Compound & Case & Theory & Remark & Result \\
\hline
In-Ga-Zn oxide (amorphous, 1:2:1 metal atomic ratio) & O atom (bonded to 2 In and 1 Ga; 3.76 Å from the defect) at an O vacancy (charge +2; the missing O was bonded to 1 In and 2 Ga; nearest metals In at 1.8 Å, Ga at 2.1 Å, Ga at 2.9 Å, Zn at 3.2 Å and Ga at 3.3 Å) & HSE06 on r2SCAN geometries & such values missed their lab check; a learned potential made the glass & quadrupole coupling C_Q of ¹⁷O 6.81 MHz \\
InGaZnO$_{4}$ with an amorphous structure & O atom (bonded to 1 In and 2 Zn at 1.88 to 2.00 Å), defect-free quenched configuration #7 & r2SCAN with semicore states & such values missed their lab check; a learned potential made the glass & quadrupole coupling C_Q of ¹⁷O 4.96 MHz \\
amorphous In-Ga-Zn oxide (In:Ga:Zn = 2:2:1) & O atom (bonded to 1 In and 2 Ga; 2.82 Å from the defect) at interstitial H (charge -1; as a hydroxyl; nearest metals Ga at 2.3 Å, In at 2.6 Å, In at 2.7 Å, Ga at 2.7 Å and In at 2.9 Å) & HSE06 on r2SCAN geometries & such values missed their lab check; a learned potential made the glass; the structure isn't a minimum in HSE06; metals trap two of the electrons, and in HSE06 such forms are almost never as stable as charge +1 & quadrupole coupling C_Q of ¹⁷O 5.23 MHz \\
amorphous In-Ga-Zn oxide (In:Ga:Zn = 10:1:1) & O atom (bonded to 3 In at 2.04 to 2.10 Å) (the lower in coupling of 2 such), defect-free, quenched sample 4 & r2SCAN with semicore states & such values missed their lab check; a learned potential made the glass & quadrupole coupling C_Q of ¹⁷O 4.52 MHz \\
In-Ga-Zn oxide (amorphous, 4:1:1 metal atomic ratio) & O atom (bonded to 2 In and 1 Ga; to 3 In and 1 Ga without the defect; 3.09 Å from the defect) at an O vacancy (charge +2; the missing O was bonded to 3 In and 1 Zn; nearest metals In at 2.4 Å, In at 2.6 Å, Zn at 2.6 Å, In at 2.7 Å and In at 3.3 Å) & LAK on r2SCAN geometries & such values missed their lab check; a learned potential made the glass; the sign means little, as η is near 1 & quadrupole coupling C_Q of ¹⁷O -2.68 MHz \\
In-Ga-Zn oxide (amorphous, 5:1:6 metal atomic ratio) & O atom (bonded to 1 In and 3 Zn; 2.98 Å from the defect) at an O vacancy holding one H (charge +1; as H on metal; the missing O was bonded to 2 In and 2 Zn; nearest metals Zn at 2.2 Å, In at 2.2 Å, Zn at 2.6 Å, Zn at 2.6 Å and In at 2.7 Å) & LAK on r2SCAN geometries & such values missed their lab check; a learned potential made the glass & quadrupole coupling C_Q of ¹⁷O -1.35 MHz \\
In-Ga-Zn oxide (amorphous, 3:1:2 metal atomic ratio) & O atom (bonded to 4 Zn; 3.22 Å from the defect) at an O vacancy (charge +2; the missing O was bonded to 1 In and 2 Zn; nearest metals Zn at 2.2 Å, In at 2.6 Å, Zn at 2.9 Å, Zn at 3.2 Å and In at 3.2 Å) & HSE06 on r2SCAN geometries & such values missed their lab check; a learned potential made the glass & quadrupole coupling C_Q of ¹⁷O -1.27 MHz \\
a-In-Zn-O (cation ratio In:Zn = 5:1) & O atom (bonded to 4 In; 3.73 Å from the defect) at interstitial H (charge -1; as a hydroxyl; nearest metals Zn at 2.1 Å, In at 2.5 Å, In at 2.5 Å, In at 2.6 Å and In at 3.2 Å) & DFT-r2SCAN & such values missed their lab check; a learned potential made the glass; it may ionize in a larger cell; metals trap two of the electrons, and in HSE06 such forms are almost never as stable as charge +1 & quadrupole coupling C_Q of ¹⁷O 1.25 MHz; field-gradient asymmetry η 0.30 \\
Ga$_{2}$O$_{3}$ with an amorphous structure & O atom (bonded to 3 Ga; 2.43 Å from the defect) at an O vacancy holding one H (charge +1; as H on metal; the missing O was bonded to 4 Ga; nearest metals Ga at 1.8 Å, Ga at 2.1 Å, Ga at 2.2 Å, Ga at 2.3 Å and Ga at 3.4 Å) & LAK on r2SCAN geometries & such values missed their lab check; a learned potential made the glass; the sign means little, as η is near 1 & quadrupole coupling C_Q of ¹⁷O -4.61 MHz \\
amorphous In-Ga oxide (In:Ga = 2:1) & O atom (bonded to 2 In and 2 Ga at 1.90 to 2.29 Å), defect-free, quenched sample 2 & DFT-r2SCAN & such values missed their lab check; a learned potential made the glass & quadrupole coupling C_Q of ¹⁷O 3.27 MHz; field-gradient asymmetry η 0.59 \\